hexagonal MgSc$_{2}$B$_{6}$(10$\bar{1}$0) (space group P6/mmm, No. 191), 4.7-Å-thick slab / HSEsol / work function: 4.30 eV